Computed values

SiF4 adsorbed on Ni/Si-terminated NiSi(111) by optB88-vdW//rev-vdW-DF2 (remark: the same calculation in rev-vdW-DF2 missed its lab check on binding energies) -> harmonic free energy of adsorption at 10 Pa (200 °C) 0.77 eV, harmonic free energy of adsorption at 10 Pa (300 °C) 0.98 eV, harmonic free energy of adsorption at 10 Pa (400 °C) 1.19 eV
chd adsorbed on Si/Ti-terminated C54-TiSi2(131) (axes a < b < c), chd: 1,3-cyclohexadiene by r2SCAN+rVV10//rev-vdW-DF2 (remark: the same calculation in rev-vdW-DF2 missed its lab check on binding energies) -> harmonic free energy of adsorption at 10 Pa (200 °C) -0.60 eV, harmonic free energy of adsorption at 10 Pa (300 °C) -0.32 eV, harmonic free energy of adsorption at 10 Pa (400 °C) -0.04 eV
Al(CH3)3 adsorbed on Al-terminated Al3Ta(110) by r2SCAN+rVV10//rev-vdW-DF2 (remark: the same calculation in rev-vdW-DF2 missed its lab check on binding energies; some starts fell apart, so it may be short-lived) -> harmonic free energy of adsorption at 10 Pa (200 °C) 0.02 eV, harmonic free energy of adsorption at 10 Pa (300 °C) 0.31 eV, harmonic free energy of adsorption at 10 Pa (400 °C) 0.59 eV
atomic Cl adsorbed on Ru/Si-terminated CsCl-type RuSi(110) by optB88-vdW//rev-vdW-DF2 (remark: the same calculation in rev-vdW-DF2 missed its lab check on binding energies) -> harmonic free energy of adsorption at 10 Pa (200 °C) -2.03 eV, harmonic free energy of adsorption at 10 Pa (300 °C) -1.83 eV, harmonic free energy of adsorption at 10 Pa (400 °C) -1.64 eV
adsorbed MoOF₄ on Mo(321) by RPBE//rev-vdW-DF2 (remark: the same calculation in rev-vdW-DF2 missed its lab check on binding energies; some starts fell apart, so it may be short-lived) -> harmonic free energy of adsorption at 10 Pa (200 °C) -1.39 eV, harmonic free energy of adsorption at 10 Pa (300 °C) -1.12 eV, harmonic free energy of adsorption at 10 Pa (400 °C) -0.85 eV
adsorbed CHCOH on Ru(101̄5) by r2SCAN+rVV10//rev-vdW-DF2 (remark: the same calculation in rev-vdW-DF2 missed its lab check on binding energies) -> harmonic free energy of adsorption at 10 Pa (200 °C) -2.86 eV, harmonic free energy of adsorption at 10 Pa (300 °C) -2.58 eV, harmonic free energy of adsorption at 10 Pa (400 °C) -2.30 eV
HiPr-amd adsorbed on Co/Si-terminated CoSi2(110), HiPr-amd: N,N'-diisopropylacetamidine by rev-vdW-DF2 (remark: this method missed its lab check on binding energies) -> harmonic free energy of adsorption at 10 Pa (200 °C) -0.12 eV, harmonic free energy of adsorption at 10 Pa (300 °C) 0.22 eV, harmonic free energy of adsorption at 10 Pa (400 °C) 0.55 eV
adsorbed CH₄ on Rh(111) by rev-vdW-DF2 (remark: this method missed its lab check on binding energies) -> harmonic free energy of adsorption at 10 Pa (200 °C) 0.65 eV, harmonic free energy of adsorption at 10 Pa (300 °C) 0.80 eV, harmonic free energy of adsorption at 10 Pa (400 °C) 0.95 eV
NHCHCHNH/NiAl(110) with mixed Al/Ni termination by optB88-vdW//rev-vdW-DF2 (remark: the same calculation in rev-vdW-DF2 missed its lab check on binding energies) -> harmonic free energy of adsorption at 10 Pa (200 °C) -0.77 eV, harmonic free energy of adsorption at 10 Pa (300 °C) -0.47 eV, harmonic free energy of adsorption at 10 Pa (400 °C) -0.17 eV
CH₂CCHCCH/IrAl(110) with mixed Al/Ir termination by optB88-vdW//rev-vdW-DF2 (remark: the same calculation in rev-vdW-DF2 missed its lab check on binding energies) -> harmonic free energy of adsorption at 10 Pa (200 °C) -1.78 eV, harmonic free energy of adsorption at 10 Pa (300 °C) -1.45 eV, harmonic free energy of adsorption at 10 Pa (400 °C) -1.12 eV
Cu(iPr-amd) adsorbed on Cu(111), iPr-amd: N,N'-diisopropylacetamidinate by optB88-vdW//rev-vdW-DF2 (remark: the same calculation in rev-vdW-DF2 missed its lab check on binding energies) -> harmonic free energy of adsorption at 10 Pa (200 °C) -1.58 eV, harmonic free energy of adsorption at 10 Pa (300 °C) -1.26 eV, harmonic free energy of adsorption at 10 Pa (400 °C) -0.96 eV
SiI4 adsorbed on Mo/Si-terminated tetragonal MoSi2(110) by r2SCAN+rVV10//rev-vdW-DF2 (remark: the same calculation in rev-vdW-DF2 missed its lab check on binding energies) -> harmonic free energy of adsorption at 10 Pa (200 °C) -1.74 eV, harmonic free energy of adsorption at 10 Pa (300 °C) -1.48 eV, harmonic free energy of adsorption at 10 Pa (400 °C) -1.22 eV
O₂ on Si-terminated MnP-type RhSi(011), axes b < a < c by optB88-vdW//rev-vdW-DF2 (remark: the same calculation in rev-vdW-DF2 missed its lab check on binding energies) -> harmonic free energy of adsorption at 10 Pa (200 °C) -1.20 eV, harmonic free energy of adsorption at 10 Pa (300 °C) -0.96 eV, harmonic free energy of adsorption at 10 Pa (400 °C) -0.72 eV
adsorbed H₂O₂ on Ir(111) by rev-vdW-DF2 (remark: this method missed its lab check on binding energies) -> harmonic free energy of adsorption at 10 Pa (200 °C) 0.46 eV, harmonic free energy of adsorption at 10 Pa (300 °C) 0.69 eV, harmonic free energy of adsorption at 10 Pa (400 °C) 0.91 eV
atomic I adsorbed on Al-terminated θ-CuAl2(001) by RPBE//rev-vdW-DF2 (remark: the same calculation in rev-vdW-DF2 missed its lab check on binding energies) -> harmonic free energy of adsorption at 10 Pa (200 °C) -1.41 eV, harmonic free energy of adsorption at 10 Pa (300 °C) -1.21 eV, harmonic free energy of adsorption at 10 Pa (400 °C) -1.00 eV
adsorbed AlHCl₂ on Co(0001) by optB88-vdW//rev-vdW-DF2 (remark: the same calculation in rev-vdW-DF2 missed its lab check on binding energies; a bond is so stretched that an adsorbate may be little more than its pieces; some starts fell apart, so it may be short-lived) -> harmonic free energy of adsorption at 10 Pa (200 °C) -0.50 eV, harmonic free energy of adsorption at 10 Pa (300 °C) -0.26 eV, harmonic free energy of adsorption at 10 Pa (400 °C) -0.01 eV
SiF₃I(ads) on NiSi₂(111) with Si termination by optB88-vdW//rev-vdW-DF2 (remark: the same calculation in rev-vdW-DF2 missed its lab check on binding energies) -> harmonic free energy of adsorption at 10 Pa (200 °C) 0.79 eV, harmonic free energy of adsorption at 10 Pa (300 °C) 1.03 eV, harmonic free energy of adsorption at 10 Pa (400 °C) 1.27 eV
Si(CH₃)₃(OC(CH₃)(CHC(CH₃)(O)))/Ni(111) adsorption system by optB88-vdW//rev-vdW-DF2 (remark: the same calculation in rev-vdW-DF2 missed its lab check on binding energies) -> harmonic free energy of adsorption at 10 Pa (200 °C) -0.38 eV, harmonic free energy of adsorption at 10 Pa (300 °C) -0.04 eV, harmonic free energy of adsorption at 10 Pa (400 °C) 0.30 eV
HI(ads) on TaSi₂(101̄2) with Si termination by rev-vdW-DF2 (remark: this method missed its lab check on binding energies) -> harmonic free energy of adsorption at 10 Pa (200 °C) 0.71 eV, harmonic free energy of adsorption at 10 Pa (300 °C) 0.92 eV, harmonic free energy of adsorption at 10 Pa (400 °C) 1.14 eV
adsorbed AlH₂Br on W(110) by RPBE//rev-vdW-DF2 (remark: the same calculation in rev-vdW-DF2 missed its lab check on binding energies; some starts fell apart, so it may be short-lived) -> harmonic free energy of adsorption at 10 Pa (200 °C) -1.62 eV, harmonic free energy of adsorption at 10 Pa (300 °C) -1.37 eV, harmonic free energy of adsorption at 10 Pa (400 °C) -1.11 eV
SiF₃I(ads) on Mo₃Si(110) with Si termination by optB88-vdW//rev-vdW-DF2 (remark: the same calculation in rev-vdW-DF2 missed its lab check on binding energies) -> harmonic free energy of adsorption at 10 Pa (200 °C) 0.67 eV, harmonic free energy of adsorption at 10 Pa (300 °C) 0.91 eV, harmonic free energy of adsorption at 10 Pa (400 °C) 1.15 eV
Al(acac)Cl₂ adsorbed on Al/Co-terminated CoAl(110), acac: acetylacetonate by r2SCAN+rVV10//rev-vdW-DF2 (remark: the same calculation in rev-vdW-DF2 missed its lab check on binding energies; the slab's lower magnetic state isn't used) -> harmonic free energy of adsorption at 10 Pa (200 °C) -0.96 eV, harmonic free energy of adsorption at 10 Pa (300 °C) -0.64 eV, harmonic free energy of adsorption at 10 Pa (400 °C) -0.31 eV
SiI₃N(C(CH₃)(NCH(CH₃)₂))(CH(CH₃)₂) surface species on (100)-oriented, Co/Si-terminated CoSi by r2SCAN+rVV10//rev-vdW-DF2 (remark: the same calculation in rev-vdW-DF2 missed its lab check on binding energies; an adsorbate has partly split; a lower, chelated state may have been missed; the slab's lower magnetic state isn't used) -> harmonic free energy of adsorption at 10 Pa (200 °C) -1.27 eV, harmonic free energy of adsorption at 10 Pa (300 °C) -0.96 eV, harmonic free energy of adsorption at 10 Pa (400 °C) -0.66 eV
SiCl₄(ads) on HfSi(210) (Si-term., b < c < a) by rev-vdW-DF2 (remark: this method missed its lab check on binding energies) -> harmonic free energy of adsorption at 10 Pa (200 °C) 0.55 eV, harmonic free energy of adsorption at 10 Pa (300 °C) 0.78 eV, harmonic free energy of adsorption at 10 Pa (400 °C) 1.01 eV
Al(CH3CH(CH2)CH3)2(N(CH3)2) adsorbed on Al-terminated γ-TiAl(110) by r2SCAN+rVV10//rev-vdW-DF2 (remark: the same calculation in rev-vdW-DF2 missed its lab check on binding energies; the slab's lower magnetic state isn't used) -> harmonic free energy of adsorption at 10 Pa (200 °C) -0.41 eV, harmonic free energy of adsorption at 10 Pa (300 °C) -0.09 eV, harmonic free energy of adsorption at 10 Pa (400 °C) 0.22 eV